Computed values

| Formula | Symmetry | System | Theory | Remark | Mean electron mass [m_e] | experimental value |
|---|---|---|---|---|---|---|
| SiO2 | C2 | -2% uniaxial strain along [010] | DFT (PBEsol) | - | 0.59 | SiO2 (amorphous): electron mass = 0.5 m_e (film, tunnelling effective mass, thermally grown thin oxide, Fowler-Nordheim tunnelling) |
| Sn2Ba3 | P4_32_12 | - | DFT (PBEsol) | - | 0.82 | - |
| GaIn3S4 | Pm | - | PBE+D3(BJ) | - | 0.16 | - |
| Al2GaInMg2O8 | Pm | - | DFT (PBE) | - | 0.30 | - |
| In4SeS3 | Pm | under +3.6% shear between [001] and [010] | WC | doubtful: the k-points may have missed a band edge, or a crossing of bands | 0.31 | - |
| PdBeF6 | R-3 | biaxial ε_∥ = -3.6%, (0001) plane | WC | doubtful | 3.15 | - |
| NbYMn2O6 | Cc | - | DFT (PBE) | doubtful | 5.57 | - |
| Ga2InPAs2 | I-4m2 | - | DFT (PBEsol) | - | 0.03 | - |
| MoW3Se8 | P-6m2 | - | r²SCAN+rVV10 | doubtful | 0.57 | - |
| Ga5InN6 | Cm | uniaxial ε_[001] = +3%, ε_⊥ = 0 | DFT-LDA | - | 0.14 | - |
| InScYN3 | I4mm | - | DFT (PBE) | - | 0.31 | - |
| calcium carbonate | Pnma | +2% (010) biaxial strain, out-of-plane dimension fixed | DFT (PBE) | - | 1.43 | - |
| GaIn3Te4 | Pm | - | r²SCAN+D3(BJ) | - | 0.12 | - |
| perovskite sodium magnesium trifluoride | Pnma | +4.5% uniaxial deformation along [100] | PBE+D3 | - | 0.53 | - |
| Ge8SSe7 | Pm | - | LAK | - | 0.25 | - |
| SnGeSi2O8 | P3m1 | - | revTPSS | - | 0.57 | - |
| ZnMgSeTe | Pmm2 | biaxial ε_∥ = +1.5%, (001) plane | WC | - | 0.13 | - |
| HgSrO2 | Pnma | - | r2SCAN meta-GGA | - | 0.38 | - |
| SiGe | Cm | - | r²SCAN+rVV10 | - | 0.27 | - |
| SnSrLi2S4 | I-42m | at 3 gigapascals | PBE+D3 | doubtful | 0.86 | - |
| spinel nickel orthogermanate | - | +1.5% (001) biaxial strain, out-of-plane dimension fixed | mBJ | - | 0.41 | - |
| Li6SiCrO8 | Pm | - | DFT (PBE) | doubtful | 8.18 | - |
| yttrium monoaluminate | Pnma | - | DFT (PBEsol) | - | 1.52 | - |
| NbTaAg2O6 | R-3 | - | DFT-LDA | - | 0.44 | - |